Relaxed structures from a DFT study of TaBr adsorbed on Al-terminated Al3Ta(110) precovered with 6.5 Al per nm²

They can include metastable forms and reference structures, such as a clean host or a free molecule. Learned potentials proposed many of the starting structures, and made any amorphous part.

A slab (Al75BrTa19), relaxed in rev-vdW-DF2 with the first 48 atoms held:
95
Lattice="10.8783 0 0 -2.7196 12.8247 0 0 0 27.5" pbc="T T F"
Al 1.36 2.138 6
Al 4.079 2.138 6
Al 6.799 2.138 6
Al 9.518 2.138 6
Al -1.36 6.412 6
Al 1.36 6.412 6
Al 4.079 6.412 6
Al 6.799 6.412 6
Al -1.36 10.687 6
Al 1.36 10.687 6
Al 4.079 10.687 6
Al 6.799 10.687 6
Al 0 0 7.36
Ta 2.72 0 7.36
Al 5.439 0 7.36
Ta 8.159 0 7.36
Ta 0 4.275 7.36
Al 2.72 4.275 7.36
Ta 5.439 4.275 7.36
Al 8.159 4.275 7.36
Al 0 8.55 7.36
Ta 2.72 8.55 7.36
Al 5.439 8.55 7.36
Ta 8.159 8.55 7.36
Al 1.36 2.138 8.72
Al 4.079 2.138 8.72
Al 6.799 2.138 8.72
Al 9.518 2.138 8.72
Al -1.36 6.412 8.72
Al 1.36 6.412 8.72
Al 4.079 6.412 8.72
Al 6.799 6.412 8.72
Al -1.36 10.687 8.72
Al 1.36 10.687 8.72
Al 4.079 10.687 8.72
Al 6.799 10.687 8.72
Ta 0 0 10.079
Al 2.72 0 10.079
Ta 5.439 0 10.079
Al 8.159 0 10.079
Al 0 4.275 10.079
Ta 2.72 4.275 10.079
Al 5.439 4.275 10.079
Ta 8.159 4.275 10.079
Ta 0 8.55 10.079
Al 2.72 8.55 10.079
Ta 5.439 8.55 10.079
Al 8.159 8.55 10.079
Al 1.355 2.141 11.433
Al 4.085 2.13 11.43
Al 9.512 2.141 11.441
Al -1.358 6.413 11.43
Al 1.361 6.414 11.414
Al 4.089 6.406 11.436
Al -1.356 10.693 11.409
Al 1.365 10.688 11.445
Al 4.078 10.689 11.431
Al 6.791 10.686 11.431
Al 6.792 2.131 11.454
Al 6.81 6.407 11.499
Ta 5.439 4.274 12.73
Ta 2.725 8.53 12.735
Ta 8.185 8.601 12.731
Ta 2.699 0.007 12.807
Ta -0.008 4.258 12.78
Ta 5.436 12.806 12.798
Al 8.145 12.822 12.76
Al 2.734 4.259 12.855
Al 8.148 4.274 12.877
Al 5.466 8.484 12.904
Al 0.019 8.552 12.928
Al 2.706 12.784 13.062
Al 4.033 2.105 14.117
Al 1.336 6.404 14.088
Al 9.454 6.474 14.115
Al -1.366 10.717 14.098
Al 4.051 10.673 14.133
Al 6.754 10.683 14.149
Al 1.32 2.125 14.177
Al 6.753 2.057 14.183
Al 9.473 2.14 14.179
Al 4.032 6.36 14.172
Al 1.347 10.688 14.162
Al 6.739 6.27 14.463
Al 8.1 12.818 15.444
Al 7.978 8.423 15.453
Al 5.105 4.113 15.637
Al 2.315 8.5 15.613
Al 7.766 3.907 15.748
Al 2.373 4.315 15.697
Al -0.35 4.622 15.688
Al 5.027 8.446 15.687
Al -0.021 7.368 16.381
Ta 8.53 6.224 16.788
Br 7.986 6.208 19.168

A slab (Al75BrTa19), relaxed in rev-vdW-DF2 with the first 48 atoms held:
95
Lattice="10.8783 0 0 -2.7196 12.8247 0 0 0 27.5" pbc="T T F"
Al 1.36 2.138 6
Al 4.079 2.138 6
Al 6.799 2.138 6
Al 9.518 2.138 6
Al -1.36 6.412 6
Al 1.36 6.412 6
Al 4.079 6.412 6
Al 6.799 6.412 6
Al -1.36 10.687 6
Al 1.36 10.687 6
Al 4.079 10.687 6
Al 6.799 10.687 6
Al 0 0 7.36
Ta 2.72 0 7.36
Al 5.439 0 7.36
Ta 8.159 0 7.36
Ta 0 4.275 7.36
Al 2.72 4.275 7.36
Ta 5.439 4.275 7.36
Al 8.159 4.275 7.36
Al 0 8.55 7.36
Ta 2.72 8.55 7.36
Al 5.439 8.55 7.36
Ta 8.159 8.55 7.36
Al 1.36 2.138 8.72
Al 4.079 2.138 8.72
Al 6.799 2.138 8.72
Al 9.518 2.138 8.72
Al -1.36 6.412 8.72
Al 1.36 6.412 8.72
Al 4.079 6.412 8.72
Al 6.799 6.412 8.72
Al -1.36 10.687 8.72
Al 1.36 10.687 8.72
Al 4.079 10.687 8.72
Al 6.799 10.687 8.72
Ta 0 0 10.079
Al 2.72 0 10.079
Ta 5.439 0 10.079
Al 8.159 0 10.079
Al 0 4.275 10.079
Ta 2.72 4.275 10.079
Al 5.439 4.275 10.079
Ta 8.159 4.275 10.079
Ta 0 8.55 10.079
Al 2.72 8.55 10.079
Ta 5.439 8.55 10.079
Al 8.159 8.55 10.079
Al 1.365 2.13 11.431
Al 9.516 2.135 11.435
Al 1.36 6.404 11.41
Al 4.077 6.406 11.401
Al 9.515 6.417 11.436
Al -1.36 10.685 11.424
Al 1.358 10.681 11.438
Al 4.073 10.694 11.442
Al 6.802 10.697 11.442
Al 4.09 2.136 11.461
Al 6.791 2.144 11.463
Al 6.794 6.414 11.454
Ta 0.001 4.246 12.69
Al 0.003 0.025 12.764
Ta 8.164 0 12.818
Ta 2.71 8.523 12.761
Al 5.424 8.608 12.801
Ta 8.156 8.578 12.77
Ta -0.001 12.811 12.807
Al 2.707 4.242 12.867
Ta 5.439 4.304 12.889
Al 8.18 4.293 12.889
Al -0.007 8.512 12.87
Al 2.724 12.79 13.019
Al 4.087 6.469 14.018
Al 1.355 6.318 14.094
Al -1.332 10.697 14.13
Al 4.048 2.026 14.201
Al 6.84 2.058 14.193
Al 1.373 2.158 14.179
Al 9.527 2.186 14.178
Al -1.32 6.366 14.182
Al 6.841 6.512 14.178
Al 1.377 10.648 14.159
Al 4.076 10.658 14.176
Al 6.797 10.712 14.206
Al 0.013 0.014 15.454
Al 0.06 4.3 15.615
Al 5.591 8.57 15.604
Al 2.99 4.464 15.694
Al 7.812 4.496 15.656
Al 0.358 8.342 15.685
Al 8.401 8.483 15.66
Al 5.412 3.325 16.018
Al 2.885 7.317 16.233
Ta 5.333 5.947 16.389
Br 5.804 6.195 18.79

A slab (Al75BrTa19), relaxed in rev-vdW-DF2 with the first 48 atoms held:
95
Lattice="10.8783 0 0 -2.7196 12.8247 0 0 0 27.5" pbc="T T F"
Al 1.36 2.138 6
Al 4.079 2.138 6
Al 6.799 2.138 6
Al 9.518 2.138 6
Al -1.36 6.412 6
Al 1.36 6.412 6
Al 4.079 6.412 6
Al 6.799 6.412 6
Al -1.36 10.687 6
Al 1.36 10.687 6
Al 4.079 10.687 6
Al 6.799 10.687 6
Al 0 0 7.36
Ta 2.72 0 7.36
Al 5.439 0 7.36
Ta 8.159 0 7.36
Ta 0 4.275 7.36
Al 2.72 4.275 7.36
Ta 5.439 4.275 7.36
Al 8.159 4.275 7.36
Al 0 8.55 7.36
Ta 2.72 8.55 7.36
Al 5.439 8.55 7.36
Ta 8.159 8.55 7.36
Al 1.36 2.138 8.72
Al 4.079 2.138 8.72
Al 6.799 2.138 8.72
Al 9.518 2.138 8.72
Al -1.36 6.412 8.72
Al 1.36 6.412 8.72
Al 4.079 6.412 8.72
Al 6.799 6.412 8.72
Al -1.36 10.687 8.72
Al 1.36 10.687 8.72
Al 4.079 10.687 8.72
Al 6.799 10.687 8.72
Ta 0 0 10.079
Al 2.72 0 10.079
Ta 5.439 0 10.079
Al 8.159 0 10.079
Al 0 4.275 10.079
Ta 2.72 4.275 10.079
Al 5.439 4.275 10.079
Ta 8.159 4.275 10.079
Ta 0 8.55 10.079
Al 2.72 8.55 10.079
Ta 5.439 8.55 10.079
Al 8.159 8.55 10.079
Al 1.359 2.134 11.439
Al 9.52 2.135 11.438
Al -1.36 6.412 11.441
Al 1.362 6.411 11.442
Al 4.079 6.412 11.442
Al 6.795 6.413 11.442
Al -1.362 10.69 11.438
Al 6.799 10.691 11.439
Al 4.077 2.141 11.458
Al 6.801 2.141 11.457
Al 1.357 10.684 11.456
Al 4.081 10.684 11.458
Al 5.439 0 12.739
Ta -0.001 4.268 12.748
Ta 5.44 4.285 12.738
Ta 2.717 8.54 12.738
Ta 8.159 8.556 12.748
Al 0 0 12.773
Ta 2.703 0 12.834
Ta 8.174 0 12.834
Al 2.728 4.261 12.872
Al 8.149 4.264 12.874
Al 0.008 8.561 12.874
Al 5.428 8.563 12.872
Al 4.094 2.088 14.234
Al 6.781 2.087 14.234
Al 1.368 2.16 14.187
Al 9.509 2.161 14.179
Al -1.36 6.413 14.189
Al 1.36 6.418 14.188
Al 4.078 6.413 14.192
Al 6.797 6.406 14.188
Al -1.353 10.665 14.18
Al 1.375 10.737 14.231
Al 4.062 10.738 14.236
Al 6.788 10.664 14.186
Ta 5.436 0 15.389
Al 10.875 0 15.464
Al 5.439 4.253 15.613
Al 2.719 8.571 15.613
Al 0 4.333 15.657
Al 2.72 4.324 15.722
Al 8.161 4.339 15.728
Al -0.002 8.488 15.727
Al 5.44 8.498 15.722
Al 8.158 8.492 15.657
Br 5.422 -0.001 17.817

A slab (Al75BrTa19), relaxed in rev-vdW-DF2 with the first 48 atoms held:
95
Lattice="10.8783 0 0 -2.7196 12.8247 0 0 0 27.5" pbc="T T F"
Al 1.36 2.138 6
Al 4.079 2.138 6
Al 6.799 2.138 6
Al 9.518 2.138 6
Al -1.36 6.412 6
Al 1.36 6.412 6
Al 4.079 6.412 6
Al 6.799 6.412 6
Al -1.36 10.687 6
Al 1.36 10.687 6
Al 4.079 10.687 6
Al 6.799 10.687 6
Al 0 0 7.36
Ta 2.72 0 7.36
Al 5.439 0 7.36
Ta 8.159 0 7.36
Ta 0 4.275 7.36
Al 2.72 4.275 7.36
Ta 5.439 4.275 7.36
Al 8.159 4.275 7.36
Al 0 8.55 7.36
Ta 2.72 8.55 7.36
Al 5.439 8.55 7.36
Ta 8.159 8.55 7.36
Al 1.36 2.138 8.72
Al 4.079 2.138 8.72
Al 6.799 2.138 8.72
Al 9.518 2.138 8.72
Al -1.36 6.412 8.72
Al 1.36 6.412 8.72
Al 4.079 6.412 8.72
Al 6.799 6.412 8.72
Al -1.36 10.687 8.72
Al 1.36 10.687 8.72
Al 4.079 10.687 8.72
Al 6.799 10.687 8.72
Ta 0 0 10.079
Al 2.72 0 10.079
Ta 5.439 0 10.079
Al 8.159 0 10.079
Al 0 4.275 10.079
Ta 2.72 4.275 10.079
Al 5.439 4.275 10.079
Ta 8.159 4.275 10.079
Ta 0 8.55 10.079
Al 2.72 8.55 10.079
Ta 5.439 8.55 10.079
Al 8.159 8.55 10.079
Al 4.094 2.126 11.44
Al 9.526 2.144 11.443
Al 1.343 6.407 11.434
Al 4.064 6.408 11.431
Al 6.787 6.417 11.433
Al 9.505 6.418 11.438
Al -1.355 10.684 11.449
Al 1.375 10.696 11.44
Al 6.805 10.682 11.439
Al 1.365 2.143 11.45
Al 6.793 2.13 11.454
Al 4.074 10.695 11.456
Ta 8.202 0.002 12.722
Ta 5.416 4.278 12.721
Ta 2.693 8.531 12.73
Ta 8.129 8.571 12.739
Al 0.054 -0.001 12.788
Ta 2.767 0 12.806
Ta -0.033 4.269 12.75
Al 2.694 4.258 12.867
Al 8.129 4.283 12.873
Al 5.412 8.546 12.873
Al -0.027 8.564 12.865
Al 2.759 12.823 13.192
Al 1.293 2.088 14.226
Al 9.414 2.134 14.202
Al 4.002 2.171 14.163
Al 1.315 6.399 14.176
Al 4.047 6.397 14.167
Al 6.76 6.424 14.164
Al 9.466 6.433 14.183
Al 1.284 10.648 14.164
Al -1.426 10.732 14.219
Al 6.693 10.696 14.204
Al 6.722 2.273 14.281
Al 4.001 10.551 14.279
Ta 7.667 -0.001 15.396
Al 10.43 0.004 15.5
Al -0.071 4.264 15.63
Al 8.085 8.567 15.628
Al 2.637 4.319 15.717
Al 5.359 4.333 15.659
Al -0.088 8.503 15.715
Al 2.634 8.486 15.661
Al 8.092 4.378 15.751
Al 5.367 8.452 15.751
Br 4.406 12.822 17.805

A slab (Al75BrTa19), relaxed in rev-vdW-DF2 with the first 48 atoms held:
95
Lattice="10.8783 0 0 -2.7196 12.8247 0 0 0 27.5" pbc="T T F"
Al 1.36 2.138 6
Al 4.079 2.138 6
Al 6.799 2.138 6
Al 9.518 2.138 6
Al -1.36 6.412 6
Al 1.36 6.412 6
Al 4.079 6.412 6
Al 6.799 6.412 6
Al -1.36 10.687 6
Al 1.36 10.687 6
Al 4.079 10.687 6
Al 6.799 10.687 6
Al 0 0 7.36
Ta 2.72 0 7.36
Al 5.439 0 7.36
Ta 8.159 0 7.36
Ta 0 4.275 7.36
Al 2.72 4.275 7.36
Ta 5.439 4.275 7.36
Al 8.159 4.275 7.36
Al 0 8.55 7.36
Ta 2.72 8.55 7.36
Al 5.439 8.55 7.36
Ta 8.159 8.55 7.36
Al 1.36 2.138 8.72
Al 4.079 2.138 8.72
Al 6.799 2.138 8.72
Al 9.518 2.138 8.72
Al -1.36 6.412 8.72
Al 1.36 6.412 8.72
Al 4.079 6.412 8.72
Al 6.799 6.412 8.72
Al -1.36 10.687 8.72
Al 1.36 10.687 8.72
Al 4.079 10.687 8.72
Al 6.799 10.687 8.72
Ta 0 0 10.079
Al 2.72 0 10.079
Ta 5.439 0 10.079
Al 8.159 0 10.079
Al 0 4.275 10.079
Ta 2.72 4.275 10.079
Al 5.439 4.275 10.079
Ta 8.159 4.275 10.079
Ta 0 8.55 10.079
Al 2.72 8.55 10.079
Ta 5.439 8.55 10.079
Al 8.159 8.55 10.079
Al 1.369 2.135 11.426
Al 9.517 2.127 11.423
Al 6.795 6.415 11.395
Al 9.514 6.402 11.403
Al -1.355 10.684 11.43
Al 1.362 10.691 11.428
Al 4.067 10.694 11.444
Al 6.801 10.684 11.439
Al 6.788 2.138 11.469
Al 4.084 2.153 11.462
Al 1.356 6.409 11.452
Al 4.079 6.415 11.452
Ta 2.702 8.546 12.719
Ta 2.714 0.012 12.8
Ta -0.008 4.235 12.765
Ta 5.439 4.315 12.817
Al 5.427 8.612 12.845
Ta 8.155 8.574 12.778
Al -2.71 12.823 12.761
Ta 5.462 12.8 12.778
Al 2.707 4.313 12.91
Al 0.021 8.545 12.877
Al 5.435 0.001 12.997
Al 8.145 4.21 12.97
Al 6.814 6.41 13.993
Al 9.512 6.429 14.046
Al 9.561 2.077 14.135
Al 1.321 10.733 14.129
Al 6.875 1.907 14.224
Al 4.117 2.123 14.212
Al 1.405 2.151 14.16
Al 1.344 6.381 14.218
Al 4.048 6.569 14.18
Al -1.378 10.721 14.162
Al 4.024 10.736 14.19
Al 6.771 10.662 14.202
Al -2.687 12.822 15.456
Al -0.283 4.436 15.576
Al 2.259 8.663 15.623
Al 6.089 3.72 15.714
Al 3.454 4.457 15.652
Al 7.626 8.208 15.702
Al -0.509 8.449 15.704
Al 4.9 8.75 15.746
Al 8.238 5.548 16.284
Ta 5.612 6.192 16.435
Br 5.192 6.483 18.836

A slab (Al75Ta18), relaxed in rev-vdW-DF2 with the first 48 atoms held:
93
Lattice="10.8783 0 0 -2.7196 12.8247 0 0 0 27.5" pbc="T T F"
Al 1.36 2.138 6
Al 4.079 2.138 6
Al 6.799 2.138 6
Al 9.518 2.138 6
Al -1.36 6.412 6
Al 1.36 6.412 6
Al 4.079 6.412 6
Al 6.799 6.412 6
Al -1.36 10.687 6
Al 1.36 10.687 6
Al 4.079 10.687 6
Al 6.799 10.687 6
Al 0 0 7.36
Ta 2.72 0 7.36
Al 5.439 0 7.36
Ta 8.159 0 7.36
Ta 0 4.275 7.36
Al 2.72 4.275 7.36
Ta 5.439 4.275 7.36
Al 8.159 4.275 7.36
Al 0 8.55 7.36
Ta 2.72 8.55 7.36
Al 5.439 8.55 7.36
Ta 8.159 8.55 7.36
Al 1.36 2.138 8.72
Al 4.079 2.138 8.72
Al 6.799 2.138 8.72
Al 9.518 2.138 8.72
Al -1.36 6.412 8.72
Al 1.36 6.412 8.72
Al 4.079 6.412 8.72
Al 6.799 6.412 8.72
Al -1.36 10.687 8.72
Al 1.36 10.687 8.72
Al 4.079 10.687 8.72
Al 6.799 10.687 8.72
Ta 0 0 10.079
Al 2.72 0 10.079
Ta 5.439 0 10.079
Al 8.159 0 10.079
Al 0 4.275 10.079
Ta 2.72 4.275 10.079
Al 5.439 4.275 10.079
Ta 8.159 4.275 10.079
Ta 0 8.55 10.079
Al 2.72 8.55 10.079
Ta 5.439 8.55 10.079
Al 8.159 8.55 10.079
Al 1.361 2.139 11.436
Al 4.089 2.13 11.446
Al 6.789 2.13 11.446
Al 9.518 2.14 11.437
Al -1.36 6.412 11.437
Al 1.36 6.404 11.433
Al 4.079 6.412 11.43
Al 6.798 6.42 11.433
Al -1.36 10.685 11.438
Al 1.369 10.695 11.445
Al 4.069 10.695 11.447
Al 6.797 10.686 11.436
Ta -0.002 4.264 12.749
Ta 5.443 4.303 12.706
Ta 2.714 8.522 12.706
Ta 8.16 8.56 12.749
Al 0 0 12.758
Ta 8.164 0.002 12.841
Ta -0.005 12.823 12.841
Al 2.733 4.278 12.863
Al 8.145 4.277 12.862
Al 0.012 8.547 12.861
Al 5.424 8.548 12.864
Al 5.439 0 13.113
Al 1.379 2.152 14.179
Al 4.084 2.164 14.174
Al 6.795 2.166 14.174
Al 9.504 2.155 14.176
Al -1.361 6.412 14.185
Al 1.362 6.417 14.178
Al 4.079 6.413 14.187
Al 6.795 6.406 14.177
Al -1.345 10.669 14.175
Al 1.363 10.659 14.172
Al 4.075 10.661 14.175
Al 6.78 10.672 14.18
Al 0.002 0 15.438
Al 5.442 4.248 15.619
Al 0.003 4.299 15.641
Al 8.156 8.524 15.641
Al 2.717 8.576 15.619
Al 2.724 4.333 15.707
Al 8.162 4.34 15.706
Al -0.003 8.483 15.707
Al 5.436 8.492 15.706
